Ba2ScZrO6 (space group Fm-3m), Ti substituting for Zr, 1 in 4
functional: DFT (r2SCAN)
remark: doubtful
substitution energy: 0.60 eV